{"formula": "corundum (Al2O3)", "case": "substitutional Cr impurity at the Al site (Cr_{Al}), charge -1, spin 2, about C1 symmetry, nucleus: Cr with 6 O at 1.97 to 2.20 Å, part of the defect and with the most spin", "xc": "DD-PBE0 on HSE06 geometries", "remark": "transition-metal guests' couplings missed their lab check; the orbital term is left out, and may be large", "isotropic ⁵³Cr hyperfine coupling constant [MHz]": 33.3, "⁵³Cr dipolar hyperfine coupling A_dip (A∥ = A_iso + 2A_dip) [MHz]": 7.08}
{"formula": "diamond cubic Si", "case": "pair made of Cr in an interstitial position and an In substitutional (Cr_{i}–In_{Si}), charge +1, spin 2, about Cs symmetry, nucleus: Cr with 9 Si at 2.52 to 2.85 Å and 1 In at 2.61 Å, part of the defect and with the most spin", "xc": "HSE06 hybrid DFT", "remark": "transition-metal guests' couplings missed their lab check; the orbital term is left out, and may be large", "isotropic ⁵³Cr hyperfine coupling constant [MHz]": 17.7, "⁵³Cr dipolar hyperfine coupling A_dip (A∥ = A_iso + 2A_dip) [MHz]": -2.71}